First-principles data

compound, symmetry, method, result
Ti5NbRu4, "P4/mmm, tetragonal", DFT (r2SCAN), 3d-projected electron count per Ti site in the occupied bands 2.8; barycentre of the filled part of the Ti 3d band referenced to the Fermi energy -2.39 eV; 4d-projected electron count per Nb site in the occupied bands 4.4; barycentre of the filled part of the Nb 4d band referenced to the Fermi energy -1.77 eV; 4d-projected electron count per Ru site in the occupied bands 7.4; barycentre of the filled part of the Ru 4d band referenced to the Fermi energy -2.96 eV
TbDySi2O7, C2, DFT (r2SCAN), 5d-projected electron count per Tb site in the occupied bands 1.1; band center ε_5d − E_VBM of occupied Tb states -2.71 eV; 5d-projected electron count per Dy site in the occupied bands 1.1; band center ε_5d − E_VBM of occupied Dy states -2.72 eV; 3p-projected electron count per Si site in the occupied bands 0.9; band center ε_3p − E_VBM of occupied Si states -3.86 eV
La3CoPt, "P21/c, monoclinic", DFT (r2SCAN), 5d-projected electron count per La site in the occupied bands 2.3; barycentre of the filled part of the La 5d band referenced to the Fermi energy -1.92 eV; 4f-projected electron count per La site in the occupied bands 0.2; barycentre of the filled part of the La 4f band referenced to the Fermi energy -1.67 eV; 3d-projected electron count per Co site in the occupied bands 7.9; barycentre of the filled part of the Co 3d band referenced to the Fermi energy -1.60 eV
Sr2In2Sn, "C2/m, monoclinic", DFT (r2SCAN), 5p-projected electron count per Sn site in the occupied bands 3.3; barycentre of the filled part of the Sn 5p band referenced to the Fermi energy -2.24 eV
C16H14N4S2, Pc, r²SCAN+rVV10, 3p-projected electron count per S site in the occupied bands 3.9; band center ε_3p − E_VBM of occupied S states -2.43 eV
Rb2CuHgBr5, "Cmc21, orthorhombic", r²SCAN+rVV10, 4p-projected electron count per Br site in the occupied bands 5.6; band center ε_4p − E_VBM of occupied Br states -3.09 eV
SrGaGe2, "P-3m1, trigonal", DFT (r2SCAN), 4s-projected electron count per Ga site in the occupied bands 1.1; barycentre of the filled part of the Ga 4s band referenced to the Fermi energy -7.09 eV; 4p-projected electron count per Ga site in the occupied bands 1.9; barycentre of the filled part of the Ga 4p band referenced to the Fermi energy -4.48 eV; 4s-projected electron count per Ge site in the occupied bands 1.4; barycentre of the filled part of the Ge 4s band referenced to the Fermi energy -8.75 eV
BaCa2Ir, "Cmcm, orthorhombic", r²SCAN+rVV10, 5p-projected electron count per Ba site in the occupied bands 6.0; barycentre of the filled part of the Ba 5p band referenced to the Fermi energy -13.83 eV; 5d-projected electron count per Ir site in the occupied bands 8.9; barycentre of the filled part of the Ir 5d band referenced to the Fermi energy -1.89 eV
FeGeMoO6, P42nm, r²SCAN+U, 3d-projected electron count per Fe site in the occupied bands 5.6; band center ε_3d − E_VBM of occupied Fe states -5.90 eV; 4s-projected electron count per Ge site in the occupied bands 0.6; band center ε_4s − E_VBM of occupied Ge states -8.09 eV; 4p-projected electron count per Ge site in the occupied bands 0.9; band center ε_4p − E_VBM of occupied Ge states -5.31 eV
Sc2Zr3Ni2, "C2/m, monoclinic", DFT (r2SCAN), 3d-projected electron count per Sc site in the occupied bands 1.8; barycentre of the filled part of the Sc 3d band referenced to the Fermi energy -1.34 eV; 4d-projected electron count per Zr site in the occupied bands 3.2; barycentre of the filled part of the Zr 4d band referenced to the Fermi energy -1.72 eV; 3d-projected electron count per Ni site in the occupied bands 8.8; barycentre of the filled part of the Ni 3d band referenced to the Fermi energy -2.50 eV
Ba2GdAmO6, "Fm-3m, cubic", DFT (r2SCAN), 5p-projected electron count per Ba site in the occupied bands 5.9; band center ε_5p − E_VBM of occupied Ba states -12.03 eV; 5d-projected electron count per Gd site in the occupied bands 1.3; band center ε_5d − E_VBM of occupied Gd states -3.03 eV; 4f-projected electron count per Gd site in the occupied bands 7.1; band center ε_4f − E_VBM of occupied Gd states -2.36 eV
TiNb5, "Cmmm, orthorhombic", DFT (r2SCAN), 3d-projected electron count per Ti site in the occupied bands 2.8; barycentre of the filled part of the Ti 3d band referenced to the Fermi energy -1.22 eV; 4d-projected electron count per Nb site in the occupied bands 4.3; barycentre of the filled part of the Nb 4d band referenced to the Fermi energy -1.65 eV
KZn(BH4)3, "R3, rhombohedral", DFT (r2SCAN), 3p-projected electron count per K site in the occupied bands 6.0; band center ε_3p − E_VBM of occupied K states -11.31 eV; 3d-projected electron count per Zn site in the occupied bands 10; band center ε_3d − E_VBM of occupied Zn states -4.58 eV; 2p-projected electron count per B site in the occupied bands 2.9; band center ε_2p − E_VBM of occupied B states -1.09 eV
TiSn7O16, "Immm, orthorhombic", DFT (r2SCAN), 3d-projected electron count per Ti site in the occupied bands 1.9; band center ε_3d − E_VBM of occupied Ti states -3.23 eV; 5s-projected electron count per Sn site in the occupied bands 0.6; band center ε_5s − E_VBM of occupied Sn states -6.70 eV; 5p-projected electron count per Sn site in the occupied bands 0.9; band center ε_5p − E_VBM of occupied Sn states -4.00 eV
Cm4TiO4Se4, "C2/m, monoclinic", DFT (r2SCAN), per-atom curium 6d orbital population (occupied states) 1.4; center of gravity of occupied Cm 6d states relative to the valence band edge Ev -3.40 eV; per-atom curium 5f orbital population (occupied states) 7.1; center of gravity of occupied Cm 5f states relative to the valence band edge Ev -2.10 eV; 3d-projected electron count per Ti site in the occupied bands 2.2; band center ε_3d − E_VBM of occupied Ti states -3.33 eV
CoMoPoO6, P21212, r²SCAN+U+rVV10, 2p-projected electron count per O site in the occupied bands 4.9; band center ε_2p − E_VBM of occupied O states -3.32 eV